| Formula | Symmetry | System | Theory | Result |
|---|---|---|---|---|
| Si (silicon) | - | F–Zn complex (F_i–Zn_Si), q = +1, point group C1 | PBEsol at r2SCAN's lattice | F–Si bond length at the defect (64-site supercell, single k-point) 1.662 Å |
| alpha-quartz silica | P3221, #154 | F at the O position (F_O), q = -1, point group C1 | HSE06 at r2SCAN's lattice | F-Si bond distance at the defect site 1.701 Å |